Calculated properties

* CdPbBr₄, two-dimensional crystal, in-plane strain: +0.5%, biaxial: PET-OMAD-S+D3(BJ) (machine-learned potential) strain energy Es 0.201 meV/atom, average in-plane stress (tensile positive) 0.131 N/m
* Al₃P₂As (C222), (001) plane strained biaxially by +2.4%: PET-OMat-S (machine-learned potential) strain energy Es 8.954 meV/atom, average in-plane normal stress (+ tensile, − compressive) 2.700 GPa
* TiZrHf₂Si₄ (Pm), strained +1.5% in shear between [010] and [001]: PET-MAD-S 1.6 (machine-learned potential) strain energy Es 1.457 meV/atom, shear stress τ 1.917 GPa
* Ga₃Co (P4₂/mnm), uniaxial strain ε = -1% along [001]: DFT-PBE strain energy Es 0.461 meV/atom, tension-positive uniaxial stress -1.049 GPa
* Cs2NaBiI6 (Fm-3m), +1.5% biaxial strain in the (111) plane: PET-MAD-S 1.6 (machine-learned potential) strain energy Es 1.480 meV/atom, average in-plane normal stress (+ tensile, − compressive) 0.320 GPa
* Al2PAs (R3m), -2.4% biaxial strain in the (11-20) plane: PET-OMAD-S+D3(BJ) (machine-learned potential) strain energy Es 11.40 meV/atom, average in-plane normal stress (+ tensile, − compressive) -3.671 GPa
* Ti6CN5 (P2/m), +3% uniaxial strain along [010]: DFT-PBEsol strain energy Es 11.58 meV/atom, tension-positive uniaxial stress 13.34 GPa
* MoWS₃Se (P3m1), (0001) plane strained biaxially by -0.8%: PET-OMAD-S+D3(BJ) (machine-learned potential) strain energy Es 1.962 meV/atom, average in-plane normal stress (+ tensile, − compressive) -2.396 GPa